Formula, System, Functional, Remark, "Vertical defect level above Ev, charge state +2 to +3 [eV]", "+2 → +3 charge transition level below the conduction band bottom, atoms fixed in the relaxed structure of charge state +2 [eV]"
melt-quenched amorphous tantalum-oxygen (28.6 at.% Ta and 71.4 at.% O), "gold at an interstitial site (Au_i), average over sites", HSE06, this method missed its lab check; a learned potential made the glass; often inside a band, 0.09, 4.79